DFT results

α-aluminum
functional: DFT (r2SCAN)
density of states within about 0.2 eV of the Fermi level: 0.356 states/eV per atom
mean Fermi velocity: 15.29 10⁵ m/s
melting point: 1076 K
experimental value: melting point 660 °C (99% purity)